formula  symmetry  case  functional  remark  result
a-In-Zn-O (cation ratio In:Zn = 1:2)  -  Zn atom (with a share of the trapped electrons; neighbours O at 1.92, 1.96 and 2.02 Å; nearest metal In at 2.67 Å; 1.98 Å from the defect) at an O vacancy (charge 0; the missing O was bonded to 2 In and 2 Zn; nearest metals In at 2.0 Å, Zn at 2.0 Å, Zn at 2.1 Å, In at 2.4 Å and Zn at 3.4 Å)  LAK ΔSCF on r2SCAN geometries  not checked against measurements; a learned potential made the glass; it may ionize in a larger cell  Zn 2p chemical shift in binding energy, referenced to the average of all Zn sites in the defect-free film -0.17 eV
clean (111) surface of copper in comparison with amorphous SiO2 bearing 4.1 OH per square nanometer  -  initial uptake of (diisopropylamino)silane after the inhibitor butanethiol (100 Pa; a full layer wherever it stays), partial pressure of the precursor: 10 Pa  transition-state theory on optB88-vdW//r2SCAN+rVV10 (no better than guessing on published processes)  r2SCAN+rVV10 missed its lab check on sticking probabilities; first steps on ideal surfaces, not a film's selectivity; one patch of a glass that a learned potential made; the reference surface relaxed to a lower form; the slab has a lower form; this approach missed its lab check on selectivity; uptake on Cu(111) is rough  log10 of the uptake selectivity for Cu(111) over SiO2 (ratio of rates) at 150 °C -37.8; log10 of the uptake selectivity for Cu(111) over SiO2 (ratio of rates) at 250 °C -31.6
wurtzite ZnO  P63mc  Fe on Zn's site, charge +1, spin 5/2, about C3v symmetry, nucleus: O with 4 Zn at 1.96 to 1.98 Å, 4.95 Å from the atom with the most spin, mean of 9 alike  r2SCAN on HSE06 geometries  -  ¹⁷O CQ -0.31 MHz; local spin population from Voronoi analysis 0.004 electrons
gas-phase DEA reaction e⁻ + SeBr → Se⁻ + Br  -  -  ωB97M-V//ωB97X-D3(BJ)  not checked against measurements  Eth (thermochemical, 0 K) 0.25 eV
amorphous AlF3  -  reaction AlI3* → Al vacancy + AlI3(g) at a top Al atom (originally bonded to 5 F), 1.39 nm² cell  rev-vdW-DF2//r2SCAN+rVV10  not checked against measurements; a state may be metastable; one site of one small amorphous model  E_des(etch product) 2.18 eV
amorphous InGaZnO_x (In/Ga/Zn molar ratio 1/2/1)  -  O atom (of a hydroxyl; neighbours Zn at 1.94 Å (which has 4 O), Ga at 1.96 Å (5 O), Zn at 2.23 Å (5 O); H at 0.978 Å; 0.98 Å from the defect) at interstitial H (charge +1; as a hydroxyl; nearest metals Ga at 2.3 Å, Zn at 2.4 Å, Ga at 2.5 Å, Zn at 2.7 Å and Ga at 2.9 Å)  HSE06 on r2SCAN geometries  such values missed their lab check; a learned potential made the glass; the sign means little, as η is near 1  ¹⁷O NMR quadrupolar coupling parameter C_Q 5.24 MHz; quadrupole asymmetry parameter η 0.99
an intermediate of the gas-phase ligand exchange HfCl4 + AlH3 → HfHCl3 + AlH2Cl  -  singlet, with both the old and the new bonds  ωB97X-D3(BJ)  -  Al–Cl distance (bond formed in the reaction) 2.20 angstrom; MBO(Al–Cl) for the bond formed during the reaction 0.84
tetragonal (P42/nmc) HfO2 with La on 3.12% of the cation sites, Al on 3.12% of the cation sites and compensating vacancies on 1.56% of the O sites  -  stress-free, one quasi-random Hf30LaAlO63 cell  LDA  not checked against measurements; the tetragonal cell is distorted, and is tetragonal only on average  mean electronic dielectric constant 5.14
clean TiN(100) surface  -  reaction [C5H4N]* + Mo(NtBu)2(NMe2)2 → NMe2* + [C5H4N]Mo(NtBu)2(NMe2)* (Mo(NtBu)2(NMe2)2 = bis(tert-butylimido)bis(dimethylamido)molybdenum) at a full inhibitor layer of pyridine (bound by pyridine → C5H4N* + ½ H2; 4.5 per nm²), 1.78 nm² periodic slab, gas held at 10 Pa  transition-state theory on optB88-vdW//r2SCAN+rVV10  not checked against measurements; from a constrained structure, not a true saddle; the final products' energy is unknown; with estimated vibrations  log10(r_net / s⁻¹) per site at 150 °C, competing reactions neglected -59.9; log10(r_net / s⁻¹) per site at 250 °C, competing reactions neglected -49.8; log10(r_net / s⁻¹) per site at 350 °C, competing reactions neglected -43.0
densified amorphous SiO2 network  -  one Ar atom, at the top of the barrier for crossing a ring of 9 Si and 9 O at one periodic cell's bottleneck, centred 1.99 Å from the nearest atom of the undisturbed structure, closest gas–glass contact Ar–O 2.54 Å  r2SCAN+rVV10  the glass is a bond-switching model  harmonic wavenumber ν̃ of the highest-frequency guest mode in a rigid glass matrix 310 cm-1; 2nd highest harmonic vibrational wavenumber of the guest in the rigid glass 180 cm-1
Mo(CH2CHCH2)2* → Mo(CH2CHCH2)(CH2CHCH)* + H* on Mo(110)  -  -  optB88-vdW//rev-vdW-DF2  this method puts whole depositions too far uphill  surface reaction energy ΔE, each adsorbate in its own cell -0.09 eV
β-silicon nitride  No. 176  Cr diffusing interstitially, path: the lowest for long-range travel along one line, charge +1  PBEsol  not checked against measurements  activation energy for migration 0.17 eV; pressure derivative of the migration barrier, dE_m/dP 0.1 Å³
Si(001)-(2×1):H surface (termination intact outside the sites involved)  -  band of the symmetric N-H stretch of NH2 bonded to Ge (one mode per cell) at the reacting site after the step NH3(g) → NH2* + H* (at the two atoms of one dimer (bare Ge and bare Ge)), cell covering 2.4 square nanometres  rev-vdW-DF2  the product may have lower forms  harm. freq. 3367 cm-1
short-circuited Rh(110)/Hf0.5Zr0.5O2(001)/Rh(110) capacitor with a polar Pca2_1 film  -  8 cation planes thick, ordered alloy, fcc Rh strained to fit the film, abrupt single-domain model, polarization counted from cubic fluorite, polarized from bottom to top, with one O moved from the film's outermost layer into the electrode at the top interface, one per 79 Å², neutral cell, planes counted from the interface that the polarization points away from  r2SCAN+rVV10  not checked against measurements  mean cation Bader charge q_Bader in cation plane 7 2.66 e; mean cation Bader charge q_Bader in cation plane 8 2.38 e
4H-SiC  P63mc  Al on Si's site next to C on Si's site, 4H polytype, charge -1, C1 symmetry, local vibrational mode: the 2nd highest of 3, in a phonon gap  RPBE at r2SCAN's lattice  its lab check passed, but had no case like this  harm. freq. 698 cm-1
a-InGaZnO4 model prepared by cooling at 270 K/ps  -  O atom (bonded to 2 Ga and 1 Zn; 3.25 Å from the defect) at interstitial H (charge -1; as a hydroxyl; nearest metals Zn at 2.4 Å, Ga at 2.4 Å, Ga at 2.5 Å, In at 2.7 Å and Zn at 2.7 Å)  r²SCAN  such values missed their lab check; a learned potential made the glass; the structure isn't a minimum in HSE06; it may ionize in a larger cell; metals trap two of the electrons, and in HSE06 such forms are almost never as stable as charge +1  ¹⁷O NMR quadrupolar coupling parameter C_Q 5.20 MHz; quadrupole asymmetry parameter η 0.77
c-boron arsenide  -  Sn-for-B substitution, defect charge +1, concentration 1e20 cm⁻³, carrier-phonon scattering not included  HSE06 (partly with r2SCAN force constants) + T-matrix and Boltzmann transport  the same calculation in r2SCAN missed its lab check on dopants that give free carriers; from a small supercell, whose images affect the defect strongly  mean phonon scattering rate at 1.5 THz due solely to defect-induced IFC changes 0.14 ns⁻¹; mean phonon scattering rate at 2 THz due solely to defect-induced IFC changes 0.50 ns⁻¹; mean phonon scattering rate at 3 THz due solely to defect-induced IFC changes 4.2 ns⁻¹; mean phonon scattering rate at 4 THz due solely to defect-induced IFC changes 61 ns⁻¹; mean phonon scattering rate at 6 THz due solely to defect-induced IFC changes 62 ns⁻¹; mean phonon scattering rate at 8 THz due solely to defect-induced IFC changes 31 ns⁻¹
first transition state in the aqueous cleavage of the Si-C bond of Si(OH)3-CH2SiH3 (a cluster model of SiC or SiCO) by acid hydrolysis with H3O⁺  -  3 further explicit waters, etchant at 1 mol/L, dissociative path; at this point: H transfer  B3LYP-D4/C-PCM  -  internuclear distance of the scissile Si–C bond to the leaving group 1.933 angstrom; modulus of the imaginary frequency ωi 1221 cm-1
Pca2₁ Hf0.5Zr0.5O2 with an uncompensated oxygen-vacancy concentration of 1.56% of the O sublattice  -  fully relaxed, single Hf16Zr16O63 SQS  PBEsol  not checked against measurements  calculated band gap Eg (counting any defect levels) 1.4 eV
an extra Ca atom in organosilicate glass (SiCOH) with one methyl group to each Si  -  charge +2, mean over cells' lowest sites  r²SCAN  this method missed its lab check; the glass is a bond-switching model  NN distance around Ca 2.34 angstrom
C in place of one Si atom 5.6 Å below the Si-terminated ZrSi2(021) surface  -  axes c < a < b  RPBE on rescaled rev-vdW-DF2 geometries  the same calculation in rev-vdW-DF2 missed its lab check on pure metals  ΔE for host + CH4(g) → host with C in place of one Si + 2 H2(g) + Si(s) 3.33 eV
H2S/GaN(10-10) with Ga–F capping on every top Ga and N–H capping on every top N  -  not dissociated, surface concentration 1.01E14 cm-2  HSE06-D3//r2SCAN+rVV10  not checked against measurements  adsorption energy (negative if bound) -0.55 eV
Si32C16O48H32 supercell representing OSG (SiCOH) with one CH2 bridge per three oxygen bridges  -  one Cl2 molecule, site of lowest insertion energy in one supercell, nearest atom of the unperturbed glass 2.44 Å from its center, tightest contact Cl–H 2.62 Å  r2SCAN+rVV10  not checked against measurements; the glass is a bond-switching model; for the intact gas, which may also react with the glass  energy of solution from the gas phase (negative if energetically favourable) -0.52 eV; solution-energy zero-point correction ΔE_ZPE 0.03 eV
isolated neutral He–Tc atom pair  -  spin treatment: unrestricted, state: lowest found  scalar-relativistic r2SCAN  -  expectation value of the total spin-squared operator S² at r = 1.3 Å 3.75; expectation value of the total spin-squared operator S² at r = 1.4 Å 3.75; expectation value of the total spin-squared operator S² at r = 1.5 Å 3.75; expectation value of the total spin-squared operator S² at r = 1.6 Å 8.76; expectation value of the total spin-squared operator S² at r = 1.8 Å 8.76; expectation value of the total spin-squared operator S² at r = 2 Å 8.76
EtSH adsorbed on bare anatase TiO2(101)  -  not dissociated, surface concentration 0.86E14 cm-2  rev-vdW-DF2//r2SCAN+rVV10  not checked against measurements  adsorption energy (negative if bound) -0.89 eV
monoclinic gallium(III) oxide  -  pair made of an Al-for-Ga substitution and a native O interstitial, charge +1, spin 1/2, on the Ga site with 6 O at a mean 2.00 Å, about C1 symmetry, nucleus: O with 3 Ga at 1.89 to 2.09 Å and 1 Al at 1.96 Å, 2.54 Å from the atom with the most spin  PBEsol on HSE06 geometries  -  ¹⁷O hyperfine coupling (Axx + Ayy + Azz)/3 -2.08 MHz; anisotropic ¹⁷O hyperfine coupling constant b (A∥ = a + 2b) -3.38 MHz; ¹⁷O CQ -2.80 MHz; local spin population from Voronoi analysis 0.018 electrons
CH3C(CH3)N adsorbed on N-terminated ε-TaN(10-11)  -  -  RPBE//rev-vdW-DF2  the same calculation in rev-vdW-DF2 missed its lab check  formation energy referenced to gas-phase CH4, NH3 and H2 2.08 eV
Co(0001) (clean surface)  -  surface Co atom (bonded to 9 Co, and to 2 C and Mo of the adsorbate; 0.1 Å above the adsorbate-free surface's top heavy atom) beside reacted Mo(CO)6 (split into C5MoO5 (on Co) and CO (on Co)), adsorbed at a surface density of 1.19 × 10¹⁴ per cm²  RPBE ΔSCF on r2SCAN+rVV10 geometries  its lab check passed, but had no case like this; its calibration, in a metal, may not carry over; other products may be lower; about the mean of a spin-split line  Fermi-referenced Co 2p3/2 XPS binding energy calibrated to a single measured peak 778.22 eV
amorphous InGaZnO_x (In/Ga/Zn molar ratio 2/1/2)  -  O atom (bonded to 2 In and 1 Zn at 1.89 to 2.12 Å), no defects, quench #1  LAK on r2SCAN geometries  such values missed their lab check; a learned potential made the glass  ¹⁷O NMR quadrupolar coupling parameter C_Q 5.22 MHz
Y_Hf–V_O pair at the 180° domain wall lying in the (010) plane of the polar o-phase (Pca2₁) of HfO2  -  same tetragonal distortion in both domains, no polar-layer offset, q = +1, complex at nonpolar parent coordinates (0, 0, 0) and (-0.25, -0.25, 0.25), 3-coordinate O site, 53 Å² of DW per complex, DW motion without O leaving its cation tetrahedron  HSE06 on r2SCAN+rVV10 geometries  not checked against measurements  domain-wall motion barrier without the defect, for the same wall area 0.254 eV
perovskite-phase CaTiO3 with Y occupying 6 of the Ca sites and Al occupying 6 of the Ti sites in 8 formula units  -  1 SQS cell, unstressed, sp. gr. Pm, apc ≤ bpc ≤ cpc  PBEsol on r2SCAN+rVV10 geometries  not checked against measurements  average Born effective charge of Al along the a axis 2.93 e; mean Born effective charge Z*bb of Al 3.21 e; mean Al Born charge Z* parallel to the c axis 3.23 e; average Born effective charge of Ti along the a axis 6.39 e; mean Born effective charge Z*bb of Ti 5.22 e; mean Ti Born charge Z* parallel to the c axis 4.85 e
wurtzite InN  P63mc  interstitial Mg, with chemical potentials relative to the elements of -1.4 eV for Mg  r2SCAN with HSE06 band edges  an unsure finite-size correction; a lower state may be missing; not checked against measurements  E_f(q = +2, EF = E_VBM) -0.45 eV; defect formation enthalpy with the Fermi energy at midgap 0.23 eV